DFT results

Calculations on VPd2 in Immm, No. 71 (ε_biax = -1% in the (010) plane) with r2SCAN+SOC yield a density of states within about 0.2 eV of the Fermi level of 0.785 states/eV per atom and a mean Fermi velocity of 4.274 10⁵ m/s.
Calculations on ZrTiSn2Se2 in P4mm, No. 99 (at 4 GPa) with LAK yield a density of states within about 0.2 eV of the Fermi level of 0.339 states/eV per atom.
With DFT-r2SCAN, we obtain for Cr3Co4 in I4/mmm, No. 139 a density of states within about 0.2 eV of the Fermi level of 1.074 states/eV per atom, a spin polarisation near the Fermi level of 18.93 % and a largest spin moment on one atom of 1.892 μB.
With DFT-PBEsol, we obtain for WCrFe in Imma, No. 74 a density of states within about 0.2 eV of the Fermi level of 1.186 states/eV per atom.
With DFT-HSE06, we obtain for KGa6 in Pm-3m, No. 221 a density of states within about 0.2 eV of the Fermi level of 0.326 states/eV per atom.
Calculations on ZrSc2Ti3Sn3 in Amm2, No. 38 with DFT-r2SCAN yield a density of states within about 0.2 eV of the Fermi level of 1.087 states/eV per atom, a shear modulus (Hill average) of 44.69 GPa, a Young's modulus (Hill average) of 116.3 GPa, a Poisson's ratio (Hill average) of 0.301, a longitudinal speed of sound in a polycrystal of 5.147 km/s and a transverse speed of sound in a polycrystal of 2.744 km/s.
With DFT (LDA), we obtain for SrMnSb in P4/nmm, No. 129 (at 4.5 GPa) a density of states within about 0.2 eV of the Fermi level of 1.065 states/eV per atom, a spin polarisation near the Fermi level of -55.62 % and a largest spin moment on one atom of 3.166 μB.
Calculations on Au3Cu in Pm-3m, No. 221 with DFT-HSE06 (remark: doubtful) yield a density of states within about 0.2 eV of the Fermi level of 0.273 states/eV per atom.